gas-phase reaction Al(CH3CH(CH2)CH3)2(iPr-amd) → Al(CH3CH(CH2)CH3)2 + iPr-amd, iPr-amd: N,N'-diisopropylacetamidinate by a collision-limit estimate on PBE0-D3(BJ) with Lindemann falloff (remark: not checked against measurements) -> log k upper limit (base 10, k in s⁻¹) at 300 °C and 100 Pa N2 -23.6
gas-phase reaction CH3CH(CH3)NCHCHO → CH3CHNCHCHO + CH3 by a collision-limit estimate on PBE0-D3(BJ) with Lindemann falloff (remark: not checked against measurements) -> log k upper limit (base 10, k in s⁻¹) at 300 °C and 100 Pa N2 -5.7